DFT results

Ba3CoTa2O9 (C2/m) was studied in PBE+U, where its average volume per atom equals 14 A^3/atom.

Within MACE-MPA-0 (machine-learned potential), hafnium germanate (HfGeO4) (#13) is found to have a formation energy from the elements of -2.7 eV per atom.

WHfN2 (#187) was studied in LDA, where its formation energy from the elements equals -1.3 eV per atom.

AgNi2Ge (#225) was studied in MACE-MPA-0 (machine-learned potential), where its average volume per atom equals 13 A^3/atom.

Within PBE, a sheet of CeTe3 (-2% biaxial strain in its plane) is found to have a work function of 4.4 eV.

Within LDA, Al2AsSb (#160) (biaxially strained by -1.5% in the (0001) plane) is found to have a mean in-plane stress σ_∥ (positive = tensile) of -2.122 GPa.

HgCdS2 (#8) (+1% uniaxial deformation along [100], cell otherwise fixed) was studied in PBEsol (remark: doubtful: the gap is so narrow that the bands may be inverted), where its directionally averaged hole effective mass (harmonic mean) equals 0.100 m₀.

When unstrained Sb2Se3 (Pnma) is measured, the electron mass is 2.2 m_e. antimony selenide (Sb2Se3) (#62) (+1.5% uniaxial deformation along [010], cell otherwise fixed) was studied in LDA (remark: doubtful), where its effective mass of electrons equals 0.24 m₀.